First-principles data

Crystal & System & Theory & Remark & Enthalpy at 298 K relative to the separated reactants [kJ/mol] \\
\hline
product complex of the gas-phase ligand exchange Sc(MeCp)3 + Al(CH3)3 → Sc(MeCp)2(CH3) + Al(MeCp)(CH3)2 & 2S+1 = 1 & ωB97M-V//ωB97X-D3(BJ) & not checked against measurements & -65.0 \\